Computed values

HSE06+D3(BJ) run on VSn4Te10 (vanadium tin telluride) (P-3m1), -3% uniaxial strain along [11-20], other dimensions held finished: magnetic moment = 0.12 μB per atom
GGA-PBEsol run on CmPt2 (Fd-3m) finished: volume = 18.5 Å³ per atom
HSE run on Sc2Ag2Cu2InGa (P-4m2) (remark: doubtful) finished: shear modulus (Hill average) = 35.45 GPa, Young's modulus (Hill average) = 94.82 GPa, Poisson's ratio (Hill average) = 0.337, longitudinal speed of sound in a polycrystal = 4.402 km/s, transverse speed of sound in a polycrystal = 2.180 km/s, elastic Debye temperature = 282.4 K
r²SCAN run on silver(I) dicyanamide (AgC2N3) (Pnma) (remark: doubtful) finished: formation energy = 0.34 eV per atom
PBEsol+DMFT run on Ni-Rh-Al compound NiRhAl2 (Imm2) finished: largest lasting moment of a d shell in the paramagnet = 0.106 μB, largest instantaneous moment of a d shell = 1.127 μB, mass enhancement of the quasiparticles = 1.232
GGA-PBEsol run on InNbO8P2 (C2/m), at 9 GPa finished: onset of strong absorption (10 per μm) = 0.740 eV, refractive index at 193 nm = 1.805, extinction coefficient at 193 nm = 0.745
PBEsol+DMFT run on Mn2CuCd (F-43m) finished: largest lasting moment of a d shell in the paramagnet = 3.437 μB, largest instantaneous moment of a d shell = 3.590 μB
GGA-PBEsol run on Y4InTe2S (I4/mmm) finished: density of states within about 0.2 eV of the Fermi level = 0.320 states/eV per atom